Relaxed structures from a DFT study of interstitial Be at the Sb core of the 30° Shockley partial in GaSb (F-43m)

They can include metastable forms and reference structures, such as a clean host or a free molecule. Learned potentials proposed many of the starting structures, and made any amorphous part.

The defect in the dipole's cell (BeGa288Sb288, charge +2), relaxed in r2SCAN:
577
Lattice="23.1983 -21.2788 1.0439 21.9976 21.2788 -0.9209 0 0 17.3492" pbc="T T T"
Sb 13.52 10.18 -0.389
Ga 16.044 11.052 -0.252
Ga 31.082 11.075 -0.314
Sb 18.604 6.636 -0.2
Sb 26.133 6.626 -0.167
Ga 21.115 7.51 -0.167
Ga 28.63 7.507 -0.223
Sb 21.088 10.169 -0.182
Sb 28.597 10.162 -0.231
Ga 23.595 11.047 -0.178
Sb 16.071 13.717 -0.221
Ga 18.593 14.593 -0.151
Ga 26.104 14.589 -0.173
Sb 23.712 3.086 -0.079
Ga 18.67 3.979 -0.126
Ga 26.206 3.972 -0.106
Sb 23.6 13.708 -0.141
Sb 18.661 17.253 -0.058
Sb 26.134 17.252 -0.09
Ga 16.384 0.442 0.048
Ga 21.181 18.151 -0.033
Sb 13.92 -0.476 0.135
Ga 23.835 0.432 0.053
Ga 14.025 -3.13 0.293
Ga 29.072 -3.097 0.266
Sb 31.697 -7.504 0.435
Sb 34.23 -3.881 0.434
Ga 11.59 -6.731 0.485
Ga 34.214 -6.567 0.536
Sb 11.577 -4.097 0.507
Sb 9.081 -7.567 0.641
Ga 6.642 -3.166 0.779
Ga 36.774 -3.042 0.928
Sb 6.851 -0.475 0.969
Ga 4.335 0.472 0.981
Sb 44.588 -0.461 1.188
Ga 42.114 0.448 1.257
Sb 4.591 3.118 1.295
Sb 36.938 -0.397 1.418
Ga 7.135 3.991 1.386
Sb 7.192 6.653 1.481
Ga 37.321 4.053 1.625
Sb 37.361 6.691 1.665
Ga 9.729 7.5 1.692
Sb 12.353 3.036 1.847
Sb 34.837 3.215 1.829
Ga 32.366 7.567 1.8
Sb 32.344 10.207 1.826
Ga 12.261 11.096 1.753
Sb 14.809 6.632 1.863
Sb 29.891 6.636 1.936
Sb 17.312 10.175 1.931
Ga 27.341 11.032 1.947
Ga 14.861 3.97 1.951
Ga 29.954 3.98 2.006
Sb 22.373 6.624 2.011
Ga 17.328 7.513 1.953
Ga 24.875 7.501 2.002
Sb 24.842 10.157 1.988
Ga 19.827 11.052 1.983
Sb 19.844 13.714 2.022
Sb 27.33 13.685 1.983
Ga 22.355 14.598 2.038
Sb 32.525 -0.44 2.13
Sb 19.94 3.091 2.065
Sb 27.468 3.088 2.066
Ga 22.444 3.968 2.076
Sb 22.413 17.259 2.129
Ga 24.922 18.157 2.107
Sb 25.136 -0.453 2.211
Ga 20.079 0.439 2.231
Ga 27.629 0.434 2.168
Ga 22.769 -17.264 2.347
Sb 10.29 -0.665 2.292
Sb 17.585 -0.447 2.266
Ga 12.678 0.421 2.288
Sb 20.267 -18.166 2.385
Sb 22.84 -14.609 2.435
Ga 25.35 -13.721 2.445
Ga 22.838 -6.641 2.442
Sb 22.775 -3.985 2.37
Ga 17.746 -3.1 2.391
Ga 25.279 -3.107 2.375
Ga 17.854 -13.708 2.498
Sb 17.86 -11.057 2.524
Sb 25.376 -11.063 2.476
Ga 20.358 -10.176 2.476
Ga 27.891 -10.185 2.523
Sb 20.335 -7.521 2.457
Sb 27.884 -7.526 2.495
Ga 15.312 -6.654 2.532
Sb 15.261 -3.999 2.474
Sb 30.358 -3.981 2.477
Ga 32.866 -3.057 2.531
Ga 30.4 -6.641 2.577
Sb 32.948 -11.098 2.685
Ga 12.846 -10.195 2.65
Sb 12.821 -7.546 2.668
Sb 35.48 -7.503 2.739
Ga 10.33 -3.263 2.709
Ga 34.811 0.703 2.668
Ga 7.825 -6.727 2.837
Sb 7.838 -4.086 2.919
Ga 38.011 -6.657 2.98
Sb 38.067 -3.994 3.072
Ga 40.613 -3.13 3.161
Sb 3.124 -0.451 3.173
Ga 8.092 0.474 3.215
Ga 0.627 0.453 3.258
Sb 40.886 -0.475 3.406
Ga 38.418 0.39 3.519
Sb 8.421 3.1 3.567
Sb 38.544 3.081 3.738
Ga 36.114 7.568 3.845
Ga 10.999 3.891 3.937
Sb 10.997 6.58 3.898
Ga 33.633 4.17 3.988
Sb 33.595 6.778 3.981
Ga 13.517 7.502 4.006
Sb 13.519 10.181 3.95
Ga 31.097 11.049 4.024
Sb 18.598 6.629 4.139
Ga 28.637 7.514 4.11
Sb 28.6 10.165 4.106
Ga 16.041 11.059 4.087
Sb 16.062 13.728 4.12
Sb 16.151 3.086 4.161
Sb 31.215 3.09 4.158
Ga 18.664 3.971 4.214
Ga 26.208 3.967 4.229
Sb 26.142 6.624 4.167
Ga 21.109 7.506 4.172
Sb 21.085 10.165 4.154
Ga 23.592 11.045 4.16
Sb 23.601 13.706 4.197
Ga 18.585 14.596 4.192
Ga 26.104 14.589 4.169
Ga 31.284 0.407 4.308
Sb 23.715 3.087 4.254
Sb 18.645 17.258 4.292
Sb 26.149 17.25 4.253
Ga 21.164 18.154 4.308
Sb 28.814 -0.457 4.389
Sb 21.386 -0.449 4.386
Ga 16.302 0.439 4.428
Ga 23.876 0.433 4.368
Sb 24.011 -18.161 4.507
Ga 26.532 -17.266 4.521
Ga 21.511 -3.103 4.526
Sb 13.805 -0.474 4.546
Ga 19.024 -17.272 4.569
Sb 19.091 -14.614 4.649
Sb 26.606 -14.607 4.611
Ga 21.589 -13.723 4.609
Sb 21.608 -11.065 4.641
Ga 24.114 -10.182 4.64
Sb 24.097 -7.525 4.619
Ga 26.608 -6.65 4.648
Ga 19.079 -6.643 4.624
Sb 19.017 -3.989 4.556
Sb 26.551 -3.994 4.567
Ga 29.058 -3.102 4.609
Ga 29.128 -13.723 4.683
Sb 29.163 -11.059 4.705
Ga 16.608 -10.18 4.7
Sb 16.584 -7.53 4.685
Ga 14.014 -3.124 4.651
Sb 14.118 -11.074 4.787
Ga 31.689 -10.18 4.827
Sb 31.702 -7.503 4.77
Sb 34.249 -3.883 4.767
Ga 11.562 -6.676 4.861
Ga 34.222 -6.569 4.869
Sb 11.542 -4.019 4.909
Sb 9.079 -7.583 4.985
Ga 6.655 -3.148 5.127
Ga 36.815 -3.085 5.244
Ga 34.895 0.698 5.181
Sb 6.833 -0.481 5.323
Ga 4.365 0.466 5.367
Sb 44.541 -0.455 5.533
Ga 42.052 0.447 5.627
Sb 4.59 3.12 5.641
Sb 37.177 -0.468 5.7
Ga 7.13 4.005 5.72
Sb 7.19 6.662 5.819
Ga 37.346 4.059 5.914
Sb 37.37 6.696 5.99
Ga 9.727 7.504 6.028
Sb 34.877 3.196 6.079
Ga 12.259 11.098 6.091
Sb 12.32 3.022 6.194
Sb 14.799 6.617 6.204
Ga 32.359 7.57 6.186
Sb 32.345 10.206 6.188
Ga 14.847 3.948 6.294
Ga 29.945 3.981 6.305
Sb 22.377 6.625 6.345
Sb 29.884 6.637 6.275
Ga 17.319 7.503 6.291
Ga 24.879 7.501 6.334
Sb 17.307 10.167 6.265
Sb 24.842 10.156 6.324
Ga 19.823 11.043 6.319
Ga 27.341 11.029 6.287
Sb 27.327 13.681 6.326
Sb 32.747 -0.383 6.414
Sb 19.95 3.091 6.399
Sb 27.461 3.086 6.405
Ga 22.451 3.97 6.412
Sb 19.842 13.704 6.355
Ga 22.351 14.591 6.372
Ga 24.909 18.155 6.436
Ga 20.131 0.441 6.537
Ga 27.582 0.432 6.547
Sb 22.406 17.251 6.459
Sb 17.653 -0.457 6.557
Sb 25.103 -0.457 6.569
Sb 20.255 -18.165 6.726
Ga 22.761 -17.264 6.687
Sb 22.772 -3.988 6.708
Ga 17.765 -3.11 6.721
Ga 25.275 -3.109 6.714
Sb 22.836 -14.608 6.772
Ga 17.86 -13.705 6.828
Ga 25.347 -13.718 6.779
Sb 25.377 -11.059 6.812
Ga 20.359 -10.176 6.813
Sb 20.334 -7.522 6.796
Sb 27.893 -7.516 6.831
Ga 22.835 -6.643 6.781
Sb 15.285 -4.015 6.801
Sb 30.381 -3.959 6.809
Ga 12.564 0.413 6.759
Sb 17.862 -11.056 6.86
Ga 27.894 -10.178 6.862
Ga 15.329 -6.669 6.862
Ga 30.412 -6.625 6.91
Ga 32.896 -3.019 6.853
Sb 32.946 -11.096 7.024
Ga 12.859 -10.237 6.969
Sb 12.852 -7.601 6.968
Sb 35.474 -7.501 7.081
Ga 7.822 -6.729 7.175
Ga 10.309 -3.26 7.16
Ga 38.003 -6.653 7.33
Sb 7.82 -4.09 7.274
Sb 38.046 -3.988 7.438
Ga 40.586 -3.115 7.509
Sb 3.07 -0.451 7.496
Ga 0.605 0.462 7.575
Ga 7.937 0.481 7.556
Sb 10.29 -0.67 7.784
Sb 40.77 -0.45 7.786
Ga 38.279 0.482 7.946
Sb 8.393 3.096 7.901
Sb 38.511 3.142 8.087
Sb 10.987 6.582 8.237
Ga 36.12 7.547 8.183
Ga 10.98 3.897 8.279
Ga 33.647 4.003 8.302
Sb 33.631 6.659 8.308
Ga 13.511 7.5 8.343
Sb 13.517 10.179 8.286
Sb 28.596 10.154 8.445
Ga 16.041 11.05 8.423
Ga 31.08 11.062 8.364
Sb 16.173 3.086 8.494
Sb 31.18 3.116 8.486
Ga 18.676 3.981 8.547
Sb 18.606 6.636 8.474
Sb 26.133 6.623 8.507
Ga 21.116 7.51 8.507
Ga 28.629 7.501 8.451
Sb 21.086 10.167 8.492
Ga 23.592 11.044 8.497
Sb 16.068 13.715 8.453
Sb 23.592 13.703 8.535
Ga 18.588 14.592 8.523
Ga 26.093 14.587 8.505
Ga 31.408 0.473 8.557
Sb 23.714 3.085 8.594
Ga 26.208 3.97 8.568
Sb 26.12 17.245 8.589
Sb 18.651 17.252 8.616
Ga 21.167 18.152 8.639
Sb 21.363 -0.451 8.736
Sb 28.914 -0.448 8.689
Ga 16.462 0.447 8.726
Ga 23.847 0.431 8.721
Sb 24.007 -18.156 8.844
Sb 14.017 -0.486 8.816
Ga 19.017 -17.267 8.911
Ga 26.526 -17.254 8.854
Sb 26.602 -14.599 8.948
Ga 21.585 -13.721 8.947
Sb 19.018 -3.993 8.897
Sb 26.559 -3.984 8.902
Ga 21.51 -3.105 8.866
Ga 29.071 -3.098 8.94
Sb 19.084 -14.609 8.988
Ga 29.128 -13.725 9.024
Sb 21.609 -11.063 8.979
Sb 29.161 -11.06 9.045
Ga 16.604 -10.192 9.04
Ga 24.115 -10.179 8.977
Sb 16.582 -7.54 9.027
Sb 24.102 -7.521 8.956
Ga 19.075 -6.648 8.965
Ga 26.613 -6.643 8.983
Ga 14.043 -3.15 8.978
Sb 14.112 -11.088 9.13
Sb 31.696 -7.501 9.11
Sb 34.23 -3.879 9.109
Ga 31.686 -10.178 9.165
Ga 11.615 -6.831 9.175
Ga 34.214 -6.565 9.21
Sb 11.631 -4.217 9.197
Sb 9.082 -7.584 9.319
Ga 6.609 -3.129 9.457
Ga 36.775 -3.039 9.602
Sb 6.64 -0.453 9.646
Ga 4.205 0.489 9.719
Sb 44.559 -0.458 9.851
Ga 42.093 0.451 9.924
Sb 4.566 3.127 9.982
Sb 36.943 -0.395 10.089
Ga 7.126 3.989 10.064
Sb 7.183 6.652 10.162
Ga 37.322 4.052 10.301
Sb 37.362 6.69 10.343
Ga 9.72 7.503 10.369
Ga 12.258 11.097 10.427
Sb 12.366 3.043 10.505
Sb 34.838 3.214 10.505
Sb 14.814 6.634 10.535
Ga 32.366 7.558 10.475
Sb 32.348 10.196 10.501
Ga 14.874 3.974 10.623
Sb 29.891 6.631 10.611
Ga 17.331 7.515 10.628
Sb 17.311 10.176 10.605
Ga 27.344 11.035 10.62
Sb 10.369 -0.68 10.73
Sb 19.95 3.093 10.738
Sb 27.467 3.086 10.741
Ga 22.45 3.972 10.75
Ga 29.953 3.975 10.681
Sb 22.378 6.627 10.685
Ga 24.879 7.503 10.676
Sb 24.844 10.159 10.662
Ga 19.825 11.05 10.657
Sb 19.837 13.711 10.696
Sb 27.335 13.688 10.654
Ga 22.345 14.593 10.711
Sb 32.526 -0.439 10.806
Ga 27.628 0.432 10.845
Sb 22.392 17.253 10.803
Ga 24.894 18.153 10.774
Sb 17.652 -0.454 10.931
Sb 25.134 -0.454 10.888
Ga 12.748 0.436 10.934
Ga 20.128 0.442 10.901
Ga 22.758 -17.259 11.02
Sb 22.777 -3.986 11.046
Sb 20.257 -18.164 11.059
Sb 22.834 -14.605 11.109
Ga 25.343 -13.716 11.117
Sb 20.337 -7.523 11.134
Ga 22.839 -6.642 11.117
Sb 15.29 -4.016 11.147
Ga 17.769 -3.109 11.063
Ga 25.28 -3.107 11.051
Ga 17.855 -13.71 11.173
Sb 17.861 -11.06 11.201
Sb 25.372 -11.059 11.15
Ga 20.359 -10.177 11.152
Ga 27.888 -10.18 11.199
Sb 27.882 -7.522 11.171
Ga 15.33 -6.67 11.204
Sb 30.357 -3.98 11.153
Ga 32.866 -3.056 11.206
Ga 12.864 -10.249 11.327
Sb 12.859 -7.614 11.344
Ga 30.398 -6.64 11.252
Ga 10.351 -3.275 11.313
Ga 34.815 0.702 11.343
Sb 32.944 -11.096 11.361
Sb 35.478 -7.502 11.414
Ga 7.83 -6.711 11.505
Sb 7.845 -4.066 11.572
Ga 38.009 -6.657 11.654
Sb 38.065 -3.994 11.747
Ga 8.097 0.447 11.71
Ga 40.609 -3.129 11.837
Sb 2.994 -0.454 11.861
Ga 0.534 0.464 11.947
Sb 40.885 -0.474 12.085
Ga 38.417 0.39 12.198
Sb 8.444 3.065 12.216
Sb 38.542 3.081 12.416
Ga 36.117 7.56 12.53
Ga 11.015 3.888 12.602
Sb 10.999 6.576 12.566
Sb 13.519 10.181 12.623
Ga 33.633 4.168 12.664
Sb 33.596 6.776 12.658
Ga 13.519 7.503 12.677
Ga 31.097 11.049 12.694
Sb 16.167 3.091 12.831
Sb 31.214 3.089 12.834
Sb 18.604 6.634 12.812
Sb 26.142 6.624 12.842
Ga 21.114 7.51 12.845
Ga 28.638 7.513 12.785
Sb 21.088 10.168 12.828
Sb 28.601 10.164 12.779
Ga 23.594 11.047 12.833
Ga 16.041 11.06 12.761
Sb 16.06 13.728 12.795
Ga 26.103 14.589 12.835
Sb 23.715 3.087 12.931
Ga 18.675 3.978 12.885
Ga 26.208 3.967 12.905
Sb 23.6 13.706 12.868
Ga 18.583 14.596 12.868
Sb 26.143 17.249 12.911
Ga 31.284 0.407 12.985
Sb 18.64 17.257 12.97
Ga 21.157 18.153 12.987
Sb 28.812 -0.456 13.067
Sb 21.391 -0.448 13.075
Ga 16.369 0.445 13.066
Ga 23.879 0.434 13.05
Sb 23.99 -18.156 13.183
Ga 19.021 -17.271 13.246
Ga 26.511 -17.25 13.192
Sb 19.023 -3.99 13.238
Sb 26.549 -3.992 13.244
Ga 21.515 -3.102 13.205
Sb 13.897 -0.468 13.163
Sb 19.089 -14.614 13.327
Sb 26.595 -14.595 13.289
Ga 21.587 -13.722 13.287
Sb 21.606 -11.064 13.319
Ga 24.112 -10.181 13.317
Sb 24.096 -7.524 13.297
Ga 19.082 -6.644 13.304
Ga 26.606 -6.648 13.325
Ga 14.028 -3.124 13.304
Ga 29.057 -3.101 13.285
Ga 29.121 -13.718 13.357
Sb 29.16 -11.055 13.38
Ga 16.611 -10.183 13.379
Sb 16.589 -7.533 13.368
Sb 31.702 -7.502 13.446
Sb 34.248 -3.883 13.443
Sb 14.123 -11.084 13.48
Ga 31.687 -10.179 13.503
Ga 11.584 -6.716 13.498
Ga 34.222 -6.569 13.544
Sb 11.569 -4.068 13.509
Sb 9.086 -7.584 13.646
Ga 6.647 -3.145 13.778
Ga 36.815 -3.085 13.921
Sb 6.762 -0.462 13.862
Ga 34.897 0.697 13.857
Ga 4.301 0.476 13.986
Sb 44.513 -0.456 14.236
Ga 42.032 0.448 14.32
Sb 4.579 3.12 14.301
Sb 37.18 -0.468 14.379
Ga 7.13 3.989 14.357
Sb 7.191 6.652 14.48
Ga 37.346 4.059 14.595
Sb 37.37 6.695 14.676
Ga 9.729 7.497 14.697
Sb 12.357 3.036 14.849
Sb 34.877 3.195 14.756
Ga 12.259 11.096 14.765
Sb 14.81 6.63 14.874
Ga 32.359 7.575 14.861
Sb 17.312 10.174 14.939
Sb 32.344 10.212 14.862
Ga 14.867 3.968 14.963
Ga 29.945 3.983 14.981
Sb 22.378 6.627 15.021
Sb 29.885 6.639 14.95
Ga 17.328 7.513 14.964
Ga 24.88 7.502 15.009
Sb 24.843 10.158 14.998
Ga 19.828 11.048 14.994
Ga 27.342 11.031 14.958
Sb 19.846 13.708 15.03
Sb 27.33 13.684 14.991
Ga 22.356 14.594 15.045
Sb 10.221 -0.638 15.073
Sb 32.748 -0.383 15.089
Sb 19.948 3.093 15.076
Sb 27.461 3.088 15.081
Ga 22.449 3.971 15.088
Sb 22.413 17.253 15.132
Ga 24.92 18.151 15.101
Sb 17.636 -0.45 15.245
Ga 20.119 0.442 15.222
Ga 27.58 0.433 15.226
Sb 25.1 -0.456 15.252
Ga 12.629 0.42 15.329
Sb 20.249 -18.166 15.405
Ga 22.755 -17.262 15.365
Sb 22.771 -3.986 15.39
Ga 17.759 -3.104 15.395
Ga 25.273 -3.108 15.392
Sb 22.833 -14.606 15.45
Ga 17.86 -13.704 15.507
Ga 25.343 -13.714 15.459
Sb 17.861 -11.055 15.541
Sb 25.376 -11.056 15.489
Ga 20.359 -10.174 15.493
Ga 27.893 -10.177 15.538
Sb 20.333 -7.52 15.478
Sb 27.893 -7.515 15.507
Ga 15.324 -6.66 15.536
Ga 22.834 -6.642 15.459
Sb 15.277 -4.005 15.473
Sb 30.381 -3.959 15.485
Ga 32.895 -3.019 15.528
Ga 30.413 -6.625 15.586
Sb 32.947 -11.101 15.697
Ga 12.854 -10.218 15.653
Sb 12.841 -7.576 15.651
Ga 10.306 -3.228 15.72
Sb 35.474 -7.503 15.755
Ga 7.827 -6.731 15.837
Sb 7.825 -4.087 15.917
Ga 38.003 -6.654 16.006
Ga 7.939 0.561 16.027
Sb 38.046 -3.989 16.115
Ga 40.587 -3.117 16.189
Sb 3.098 -0.457 16.158
Ga 0.625 0.459 16.26
Sb 40.766 -0.453 16.479
Ga 38.277 0.48 16.63
Sb 8.417 3.128 16.555
Sb 38.513 3.139 16.766
Ga 11.02 3.89 16.946
Sb 10.994 6.579 16.908
Ga 36.115 7.562 16.863
Ga 33.647 4.007 16.977
Sb 33.63 6.664 16.983
Ga 13.517 7.502 17.015
Ga 31.409 0.475 17.231
Sb 16.164 3.089 17.17
Sb 31.181 3.118 17.16
Be 9.533 -0.672 17.404
Sb 21.345 -0.449 17.423
Sb 28.916 -0.447 17.364
Sb 24.014 -18.158 17.516
Ga 26.534 -17.257 17.524
Ga 21.5 -3.102 17.544
Ga 19.018 -17.267 17.591
Sb 26.606 -14.602 17.623
Ga 21.586 -13.722 17.627
Sb 24.103 -7.521 17.632
Ga 19.067 -6.641 17.643
Sb 19.005 -3.985 17.577
Sb 26.56 -3.985 17.578
Sb 19.085 -14.61 17.666
Ga 29.132 -13.732 17.69
Sb 21.61 -11.064 17.656
Sb 29.164 -11.066 17.716
Ga 16.599 -10.183 17.717
Ga 24.116 -10.179 17.655
Sb 16.571 -7.529 17.706
Ga 26.614 -6.643 17.659
Sb 14.103 -11.068 17.815
Ga 31.688 -10.182 17.838
